Simulation summary

r2SCAN+rVV10 on rescaled rev-vdW-DF2 geometries gives O diffusion into the Si-terminated Mo3Si(110) surface (7 O adatoms per cell (10.3 per nm²), the least tightly bound one going from its lowest-energy adsorbed state to its lowest-energy absorbed state up to 2.15 Å deep, the rest staying on the surface) (remark: not checked against measurements) an overall electronic energy barrier (w/o ZPVE) of 2.29 eV.